First-principles data

At the HSE06 level, a F<sub>C</sub> center in B1 hafnium(IV) carbide (substitution level 1/16) shows a near-Fermi-level density of states (DOS, window half-width ≈ 0.4 eV) of 0.152 states/eV per atom.
At the PBEsol level, a neutral V<sub>Cu</sub> center in Pd<sub>3</sub>CuO<sub>6</sub> in R3 (40-atom supercell, referenced to the pure elements) shows a formation energy of 1.2 eV.
According to r2SCAN, TiTaIn<sub>2</sub> in P4/mmm has a computed bandgap energy of 0.0 eV.
At the PBEsol level, antiperovskite Cr<sub>3</sub>NAs (remark: doubtful) shows a ΔH<sub>f</sub> of -0.4 eV/atom.
At the LDA level, the (0 1 0) facet of RbBr<sub>2</sub>Cl in Cm (10.2-Å-thick slab) (remark: doubtful: it includes the strain energy of another functional's geometry) shows a surface energy of 0.1 J/m².
According to PBEsol, a neutral V<sub>Pb</sub> center (next to 4 Se and 2 Te) in Pb<sub>6</sub>SSe<sub>2</sub>Te<sub>3</sub> in P1 (supercell of 24 atoms) has a computed largest gap near E<sub>F</sub> of 0.532 eV and a computed gap between the highest occupied and lowest unoccupied levels of 0.000 eV.
At the BEEF-vdW level, the (1 0 0) facet of ordered Mg<sub>0.2</sub>Zn<sub>0.8</sub>Se in I-4 (9.0-Å-thick slab) shows a computed minimum direct band gap of 1.297 eV.
According to HSE06, the (0 1 0) facet of MgHgZnS<sub>3</sub> in Imm2 (8.0-Å-thick slab) has a conduction band minimum below the vacuum level of 3.8 eV.
According to vdW-DF-cx, the (0 0 1) facet of AuAg in Pmma (15.0-Å-thick slab) (remark: doubtful) has a near-Fermi-level density of states (DOS, window half-width ≈ 0.2 eV) of 0.280 states/eV per atom.
According to BEEF-vdW, the (11-20) facet of CaVB<sub>4</sub> in P6/mmm (7.6-Å-thick slab) has a computed bandgap energy of 0.0 eV.
According to r2SCAN, the (001) surface of Mg5MnPt6 in Immm (12.4 Å film) has a WF of 4.1 eV.
According to r2SCAN, an Au<sub>Cu</sub> center in MgPdCuO<sub>4</sub> in Imma (substitution level 1/4) has a length of lattice vector a of 5.842 Å, a cell length b of 6.025 Å, a unit-cell parameter c of 9.067 Å, a ⟨d⟩ from the doped site to its 4 NNs of 2.019 Å and a volume change per atom of 3.231 %.
At the r2SCAN+D3(BJ) level, La<sub>4</sub>AlInO in I4mm shows a near-Fermi-level density of states (DOS, window half-width ≈ 0.4 eV) of 0.742 states/eV per atom and an E<sub>mix</sub> (ref. La<sub>4</sub>Al<sub>2</sub>O and La<sub>4</sub>In<sub>2</sub>O, both I4/mmm) of -3.947 meV/atom.
According to PET-OMat-S (machine-learned potential), a neutral Ag-on-Pd antisite (site 5 of 5) in Pd12Ag3Cu in P4/mmm (32-atom cell, from the pure elements) has a formation energy of 0.0 eV.
According to PET-OMAD-S (machine-learned potential), ordered Sn<sub>0.6</sub>Si<sub>0.1</sub>Ge<sub>0.3</sub> in R3m has a Voigt–Reuss–Hill shear modulus of 21.75 GPa, a modulus of elasticity (Hill average) of 56.61 GPa, an elastic stiffness coefficient c<sub>11</sub> of 80.28 GPa, an elastic stiffness coefficient c<sub>12</sub> of 32.02 GPa, an elastic stiffness coefficient c<sub>13</sub> of 28.52 GPa and an elastic stiffness coefficient c<sub>33</sub> of 88.91 GPa.
At the r2SCAN level, the (11-20) surface of VCo2Si3 in R3m (7.5 Å film) shows a WF of 4.7 eV.
At the PBEsol level, a neutral Al<sub>P</sub> center (site 2 of 3) in Al<sub>7</sub>P<sub>6</sub>As in Imm2 (supercell of 28 atoms) shows an average outward movement of the atoms coordinating the defect site of 0.174 Å and a greatest distance moved by any host atom of 0.219 Å.
According to r2SCAN, a neutral V<sub>Pd</sub> center (site 5 of 7) in Pd<sub>14</sub>CuBi in Amm2 (supercell of 32 atoms) has an average outward movement of the atoms coordinating the defect site of -0.039 Å and a greatest distance moved by any host atom of 0.070 Å.
At the PBEsol level, Br substituting for Te in Pb4S3Te in Amm2 (1 in 4) shows a length of lattice vector a of 4.243 Å, a cell length b of 12.08 Å, a unit-cell parameter c of 8.589 Å, a ⟨d⟩ from the doped site to its 6 NNs of 3.155 Å and a volume change per atom of -0.576 %.
According to GW (G0W0@r2SCAN), a neutral V<sub>Te</sub> center (next to 2 Be and 2 Cd) in BeCd<sub>4</sub>Te<sub>5</sub> in Imm2 (supercell of 30 atoms) has a computed largest gap near E<sub>F</sub> of 2.090 eV and a computed gap between the highest occupied and lowest unoccupied levels of 2.090 eV.
At the PBEsol+DMFT level, Ba2RuAlO6 in R-3m (remark: not the ground state) shows a maximum PM-phase persistent d-shell moment of 2.315 Bohr magnetons and a highest instantaneous on-site magnetic moment of the d electrons of 2.643 Bohr magnetons.
According to LDA, InGeTe<sub>3</sub> in P2<sub>1</sub>/m has a near-Fermi-level density of states (DOS, window half-width ≈ 0.2 eV) of 0.391 states/eV per atom.
At the PBEsol level, the (11-20) surface of Y2Cu2GeSn in P3m1 (8.7 Å film) shows a surface energy of 1.5 J/m².
At the HSE06 level, a F<sub>Cl</sub> center (site 4 of 4) in W<sub>2</sub>NCl<sub>8</sub> in P-1 (substitution level 1/24) (remark: doubtful: it includes the strain energy of another functional's geometry) shows an energy of substitution of -2.1 eV.
According to HSE03, the (11-20) facet of TaWN<sub>2</sub> in P3m1 (4.5-Å-thick slab) (remark: doubtful: the cells may differ in a second way, such as a distortion that only some of them made, so their differences needn't come from the stated change) has a computed bandgap energy of 0.0 eV.
At the MACE-MPA-0+D3(BJ) (machine-learned potential) level, Zn2SeTe in Cm shows a ΔH<sub>f</sub> of -0.5 eV/atom.
At the PBEsol level, the (110) surface of Zr6C5 in C2/m (4.7 Å film) shows a near-Fermi-level density of states (DOS, window half-width ≈ 0.2 eV) of 0.768 states/eV per atom.
According to r2SCAN, the (1 1 0) facet of MgZrCo in Cmcm (12.4-Å-thick slab) has a WF of 2.8 eV.
According to r2SCAN, a Br<sub>O</sub> center (site 4 of 5) in LiHFeAsO<sub>5</sub> in P-1 (substitution level 1/20) (remark: not the ground state; doubtful: a label or description may not fit the structure that was computed) has an average distance from the dopant atom to the nearest neighboring atom of 2.159 Å.
At the AM05 level, a Mg<sub>Ag</sub> center (next to 12 Ag) in AuAg<sub>7</sub> in Fm-3m (substitution level 1/28) shows a near-Fermi-level density of states (DOS, window half-width ≈ 0.4 eV) of 0.275 states/eV per atom.
According to PBEsol, Ca<sub>10</sub>N<sub>4</sub>Se<sub>3</sub>S in P1 has a mean atomic volume of 21 Å^3/atom.
At the HSE12 level, a S<sub>Cl</sub> center in Cs<sub>2</sub>HfF<sub>4</sub>Cl<sub>2</sub> in C2/m (substitution level 1/8) shows a computed largest gap near E<sub>F</sub> of 3.582 eV, a computed gap between the highest occupied and lowest unoccupied levels of 2.592 eV, a net spin magnetic moment per cell of 1 Bohr magnetons and a highest spin moment of any atom of 0.531 Bohr magnetons.